DFT results

We ran PBE0-D3(BJ) on r2SCAN+rVV10 geometries on one triplet O2 molecule in amorphous SiO2 of low density (remark: not checked against measurements; the glass is a bond-switching model; the search can miss sites where the gas takes an electron or reacts; in some cells the top is approximate, as no saddle converged, or what the saddle joins is unconfirmed) and found that its gas permeation barrier, taken as the maximum insertion energy along the easiest path through the glass with respect to the free gas (median of 5 supercells) is -0.14 eV and its median diffusion barrier over 5 cells (highest point on the lowest-barrier path through the glass, relative to the lowest-energy site) is 0.09 eV.
When one triplet O2 molecule in amorphous carbon-doped silicon oxide (SiCOH) with a methyl/Si molar ratio of two thirds (represented by Si27C18O45H54) (single-cell bottleneck, center-to-nearest-atom distance 1.87 Å in the pristine glass, closest approach 2.54 Å between O and H) is calculated with rev-vdW-DF2 on r2SCAN+rVV10 geometries (remark: not checked against measurements; the glass is a bond-switching model; the search can miss sites where the gas takes an electron or reacts; what the saddle joins is unconfirmed), the permeation barrier (highest point on the lowest-barrier path through the glass, relative to the free gas) is 0.01 eV and the migration barrier from the lowest-energy site to the highest saddle point on the most favorable path through the glass is 0.15 eV.
When one HF molecule in OH-containing amorphous SiO2 (OH/Si molar ratio 1/6, cell composition Si36O75H6) (at the migration bottleneck of one glass model, inside a ring with 11 Si and 11 O members, centred 1.67 Å from the nearest atom before gas insertion, tightest contact 1.47 Å from guest H to host O) is calculated with PBE0-D3(BJ) on r2SCAN+rVV10 geometries (remark: not checked against measurements; the glass is a bond-switching model), the permeation barrier (highest point on the lowest-barrier path through the glass, relative to the free gas) is 0.24 eV and the migration barrier from the lowest-energy site to the highest saddle point on the most favorable path through the glass is 0.93 eV.
When one He atom in amorphous SiCN:H dielectric whose H atomic fraction is 21% (represented by Si46N32C26H28) is calculated with rev-vdW-DF2 on r2SCAN+rVV10 geometries (remark: not checked against measurements; the glass is a bond-switching model), the gas permeation barrier, taken as the maximum insertion energy along the easiest path through the glass with respect to the free gas (median of 5 supercells) is 0.69 eV and the median diffusion barrier over 5 cells (highest point on the lowest-barrier path through the glass, relative to the lowest-energy site) is 0.70 eV.